Within r²SCAN, MgTi2Ni2 (P4/mbm) is found to have a real permittivity ε′ at 633 nm of 3.6 and an ε2 at 633 nm of 25.
Within r²SCAN, V6Mo5Sb (Immm) is found to have a real permittivity ε′ at 633 nm of 1.4 and an ε2 at 633 nm of 31.
YAu3Al2 (Cmmm) was studied in r²SCAN, where its real permittivity ε′ at 633 nm equals -2.2 and its ε2 at 633 nm equals 14.
Within r²SCAN, YSc4Al5 (P4/mmm) is found to have a real permittivity ε′ at 633 nm of -1.4 and an ε2 at 633 nm of 30.
NaTl2 (I4/mmm) was studied in r²SCAN, where its real permittivity ε′ at 633 nm equals -11 and its ε2 at 633 nm equals 30.
Within r²SCAN, YMgNi (Pmma) is found to have a real permittivity ε′ at 633 nm of -5.3 and an ε2 at 633 nm of 16.
Within r²SCAN, YbBO2(OH) (P21/c) is found to have a real permittivity ε′ at 633 nm of 2.4 and an ε2 at 633 nm of 2.3.
Ag4As (I4/m) was studied in r²SCAN, where its real permittivity ε′ at 633 nm equals -5.6 and its ε2 at 633 nm equals 21.
Within r²SCAN, Ni5B3 (I4/mcm) is found to have a real permittivity ε′ at 633 nm of -11 and an ε2 at 633 nm of 19.
Within r²SCAN, Ti2Ni2PtCuAl2 (P-4m2) is found to have a real permittivity ε′ at 633 nm of 6.8 and an ε2 at 633 nm of 13.
La6PdAu (I4/mmm) was studied in r²SCAN, where its real permittivity ε′ at 633 nm equals -17 and its ε2 at 633 nm equals 21.
MgPt6Ga8 (R-3) was studied in r²SCAN, where its real permittivity ε′ at 633 nm equals 6.2 and its ε2 at 633 nm equals 14.